Simulation summary

Compound & Case & Method & Remark & log₁₀ of the forward rate constant k$_{f}$ (s⁻¹) at 200 °C & log₁₀ of the forward rate constant k$_{f}$ (s⁻¹) at 300 °C & log₁₀ of the forward rate constant k$_{f}$ (s⁻¹) at 400 °C \\
\hline
reaction Ru(C6H6)(tmm)* → Ru(CH2C(CH)CH2)(C6H6)* + H* on Ru(0001) precovered with 7.5 CO per nm² & 1.59 nm² cell, tmm: trimethylenemethane & harmonic transition-state theory on rev-vdW-DF2 & this method missed its lab check on clean surfaces' barriers; may be too fast, as any rise to the separated fragments isn't counted & 10.1 & 10.6 & 11.0 \\